Calculated properties

With r²SCAN with HSE06 band edges, we obtain for the Al_{i} defect in α-AlF3 (remark: further charges may be stable) a (+3/+2) triple donor level above the valence band of 6.22 eV, a (+3/+2) triple donor level below the conduction band of 4.29 eV, a (+2/+1) double donor level above the valence band of 6.33 eV, a (+2/+1) double donor level below the conduction band of 4.19 eV, a (+1/-1) transition level above the valence band of 9.44 eV and a (+1/-1) transition level below the conduction band of 1.08 eV.
With r²SCAN+rVV10, we obtain for the (101) face of BaMg2Sb2 (space group #139) (outermost layer half a plane of Ba, subsurface Mg) a surface energy of 0.74 J m⁻².
With r2SCAN, we obtain for the (100) face of monoclinic AlNbO4 (outermost layer O, subsurface Nb, from the bulk band edges) a CBM depth below vacuum of 6.37 eV.
With r²SCAN+rVV10, we obtain for Rb2HfSb2O6 (space group C2/m) a volume per atom of 20.1 Å³/atom.
With HSE06, we obtain for the Mn_{Ga} defect in wurtzite GaN (space group #186) (remark: shallow levels aren't counted) a q_max (most positive stable charge) of 2 e and a lower limit of the stable charge-state range of -1 e.
Calculations on the (10-11) face of TaNiP8 (space group #163) (outermost layer 2 P, subsurface P) with r2SCAN yield a work function of 4.83 eV.
Calculations on the V_{Te} defect in ordered Hg0.5Cd0.5Te (space group #31) (site 2a at 0 0.08 0.37) with HSE06 (remark: further charges may be stable) yield a (+2/0) transition level above the valence band of 0.52 eV and a (+2/0) transition level below the conduction band of 0.20 eV.
With r2SCAN, we obtain for the V_{Cr}^0 defect in Mg2CrRh5B2 (space group #127) (Cr-rich) an E_f of 1.73 eV.
With r²SCAN+rVV10 with HSE06 band edges, we obtain for the S_{W} defect in ordered W0.5Mo0.5S2 (space group #38) an E_ZPL (electron capture, initial charge 0) of 0.83 eV, a lattice relaxation energy for electron capture by the 0 charge state of 0.04 eV, a PL peak position for radiative electron capture by the 0 charge state of 0.78 eV and an emission bandwidth at 300 K for electron capture by a center of charge 0 of 0.11 eV.
Calculations on a randomly mixed alloy of AgIn0.375Ga0.625Se2 (space group #122) with r²SCAN+rVV10 yield an average indium–selenium nearest-neighbour (NN) separation of 2.59 Å and an average gallium–selenium nearest-neighbour (NN) separation of 2.42 Å.
Calculations on the (100) face of CrH2 (space group #139) (outermost layer CrH2, subsurface CrH2) with r2SCAN yield a half the trace of the surface stress tensor (tensile positive) of 0.6 N/m.
With HSE06, we obtain for the (0001) surface of SnGeTe2 (space group R-3m) (ending in half a plane of Sn over Te, from the bulk band edges) a valence band maximum below the vacuum level of 4.04 eV.
Calculations on the (N_{As}–V_{As}) defect complex in cubic GaAs with HSE06 (remark: N_As–v_As(-3) can rearrange into a lower defect; N_As–v_As can rearrange into a lower defect; at or just beyond a band edge in HSE06) yield a (-1/-3) transition level above the valence band of 1.37 eV and a (-1/-3) transition level below the conduction band of -0.02 eV.
Calculations on the (10-10) face of LiMg(NH3)2(BH4)3 (space group #176) (outermost layer 2 H, subsurface H, from the bulk band edges) with HSE06 yield a CBM depth below vacuum of -0.92 eV.
With r2SCAN, we obtain for the (01-18) face of ordered Mg0.75Zn0.25O (space group #166) (outermost layer Mg3ZnO4, subsurface Mg3ZnO4) an outward displacement of the outermost O atoms relative to the slab centre of 0.02 Å, an outward displacement of the outermost Mg atoms relative to the slab centre of -0.03 Å and an outward displacement of the outermost Zn atoms relative to the slab centre of -0.01 Å.
With HSE06, we obtain for the N_{Te} defect in Cu2HgSiTe2Se2 (space group #5) a (0/-1) acceptor level above the valence band of 0.02 eV and a (0/-1) acceptor level below the conduction band of 0.81 eV.